DFT-PBEsol predicts that uranium monoarsenide (UAs) (Pm-3m, #221) has a calculated band gap of 0.00 eV. Measurements on UAs (Fm-3m) find a band gap of 0 eV (a metal, no gap).